TiTa2VC3 (R3m) | r2SCAN (remark: doubtful: the average over energy may be far from the value at the Fermi level itself, and can even change the other way) | average DOS within approximately ±0.4 eV of the Fermi level: 0.527 states/eV per atom
CsAgC2 (P42/mmc), As substituting for C, 1 in 16 | r2SCAN | average nearest-neighbor distance at the doped site: 1.734 Å | per-atom volume change ΔV/V$_{0}$: 0.085 %
trigonal YAlSi$_{2}$(10-11) surface (P-3m1), 16.9 Å film | vdW-DF2 | electron work function: 4.08 eV
tetragonal Ta$_{8}$Mo (I4/mmm) | PBEsol (remark: without LO-TO splitting) | ω$_{max}$(Γ): 185 cm⁻¹